DFT results

[r²SCAN+rVV10] unpassivated Ge(111)-2×2 surface with germanium adatoms, neutral S atom on Ge's site, slab model with a 1.66 nm² lateral cell (remark: this method missed its lab check): E_seg (layer 6 → layer 1, threefold site), negative if favorable = -2.04 eV, E_seg(6→3), negative = favourable = -1.18 eV
[r²SCAN with semicore states] amorphous In-Ga-Zn oxide (In:Ga:Zn = 10:1:1), O atom (bonded to 3 In at 2.09 to 2.12 Å), defect-free, quenched sample 6 (remark: such values missed their lab check; a learned potential made the glass): C_Q (e²qQ/h) of ¹⁷O = 4.92 MHz
[r²SCAN ΔSCF] amorphous Ga-Zn oxide (Ga:Zn = 1:2), Zn atom (with a share of the trapped electrons; neighbours O at 1.96, 2.03 and 2.06 Å; nearest metal Zn at 2.40 Å; 1.92 Å from the defect) at an O vacancy holding one H (charge -1; as H on metal; the missing O was bonded to 1 Ga and 3 Zn; nearest metals Zn at 1.8 Å, Zn at 1.9 Å, Zn at 1.9 Å, Ga at 2.3 Å and Zn at 3.2 Å) (remark: not checked against measurements; a learned potential made the glass; metals trap two of the electrons, and in HSE06 such forms are almost never as stable as charge +1; without the cell's charged background, about 0.2 eV higher per unit of positive charge): ΔBE(Zn 2p) relative to the Zn mean in the defect-free film = -0.20 eV
[DD-r²SCAN] GaAs, Ta interstitial (Taᵢ), total magnetic moment 2 μB for q = +1 and 1 μB for q = 0: generalized coordinate change ΔQ, charge states +1/0 = 3.46 amu^½ Å, largest single-atom relaxation between charge states +1 and 0 = 0.15 Å